Simulation summary

1. Na9Cd2Ag16 (Cmmm), close pair: r²SCAN DOS within ~0.4 eV of EF 0.267 states/eV per atom
2. PdIn (Pm-3m), Ag substituting for In, 1 in 16: WC DOS within ~0.4 eV of EF 0.338 states/eV per atom
3. BeGeAs2 (#160), Si_{Ge} center, 1-in-7 replacement: GGA-PBEsol DOS within ~0.4 eV of EF 0.080 states/eV per atom
4. Be2Ir4GaAl (#166), Ge_{Al} center, 1-in-4 replacement: LDA (remark: doubtful: the average over energy may be far from the value at the Fermi level itself, and can even change the other way) DOS within ~0.4 eV of EF 0.251 states/eV per atom
5. VZn3 (#221), Al_{Zn} center, 1-in-24 replacement: GGA-PBE DOS within ~0.4 eV of EF 0.513 states/eV per atom
6. TaNbCN (#160), neutral N_{i} center, calculated in a cell of 28 atoms: GGA-PBEsol DOS within ~0.4 eV of EF 0.334 states/eV per atom
7. La3GaBr3 (#221), Cl_{Br} center, 1-in-12 replacement: LDA DOS within ~0.4 eV of EF 0.304 states/eV per atom
8. In2NP (#156), neutral Li_{i} center, calculated in a cell of 36 atoms: GGA-PBEsol DOS within ~0.4 eV of EF 0.094 states/eV per atom
9. LiFeAs (lithium iron arsenide) (#129): GGA-PBEsol (remark: doubtful) DOS within ~0.4 eV of EF 0.608 states/eV per atom
10. Ti4CN3 (#47): PW91 DOS within ~0.4 eV of EF 0.357 states/eV per atom
11. WTiSiGe (#25), neutral V_{Ge} center (next to 2 Ge, 4 Si, 4 Ti and 2 W), calculated in a cell of 32 atoms: r²SCAN DOS within ~0.4 eV of EF 0.488 states/eV per atom
12. Mo3CrN4 (#187), O_{N} center (next to 6 Mo), 1-in-16 replacement: GGA-PBE (remark: doubtful) DOS within ~0.4 eV of EF 0.587 states/eV per atom
13. θ-Al2Cu, Au_{Cu} center, 1-in-8 replacement: GGA-PBE DOS within ~0.4 eV of EF 0.341 states/eV per atom
14. TiNbGe4 (F222), neutral Nb vacancy, 36-atom cell: GGA-PBEsol DOS within ~0.4 eV of EF 0.382 states/eV per atom
15. PtCuAsS2 (Cmc21), neutral S vacancy (next to 2 Cu and 2 Pt), 30-atom cell: r²SCAN (remark: doubtful: the average over energy may be far from the value at the Fermi level itself, and can even change the other way) DOS within ~0.4 eV of EF 0.214 states/eV per atom
16. CoAgSiGe (#26): GGA-PBE DOS within ~0.4 eV of EF 0.424 states/eV per atom